We ran GGA-PBEsol on NbZrN2 (P4/mmm) (uniaxial strain ε = -1% along [001]) and found that its mean transverse strain is 0.197 %.
We ran GGA-PBE on Zr2Hf3N5 (R-3m) (uniaxial strain ε = +3% along [010]) and found that its mean transverse strain is -0.773 %.
We ran GGA-PBE on NaScF4 (R-3m) (uniaxial strain ε = +2.4% along [0001]) and found that its mean transverse strain is -0.425 %.
When Pb5SSeTe3 (I4mm) (uniaxial strain ε = +1.6% along [001]) is calculated with GGA-PBE, the mean transverse strain is -0.160 %.
When AlW2Ti2C3 (P3m1) (uniaxial strain ε = -1% along [0001]) is calculated with r²SCAN, the mean transverse strain is 0.223 %.
When LuNi2B2C (lutetium nickel borocarbide) (I4/mmm) (uniaxial strain ε = -0.75% along [110]) is calculated with GGA-PBEsol, the mean transverse strain is 0.177 %.
When GaBNAs (P-6m2) (uniaxial strain ε = +2% along [11-20]) is calculated with PBE+D3(BJ), the mean transverse strain is -0.475 %.
We ran GGA-PBEsol on Cr6YGe6 (P6/mmm) (uniaxial strain ε = -0.5% along [0001]) and found that its mean transverse strain is 0.108 %.
When CuAgBr2 (R3m) (uniaxial strain ε = +0.75% along [0001]) is calculated with GGA-PBE, the mean transverse strain is -0.319 %.
When CaCu5-type Co5La (P6/mmm) (uniaxial strain ε = +0.5% along [1-100]) is calculated with GGA-PBEsol, the mean transverse strain is -0.190 %.
When TiSi2TaC4 (P3m1) (uniaxial strain ε = -1.5% along [0001]) is calculated with GGA-PBE, the mean transverse strain is 0.389 %.
When Pt3TeSe5 (P31m) (-1.5% uniaxial strain along [11-20]) is calculated with rev-vdW-DF2, the mean transverse strain is 0.657 %.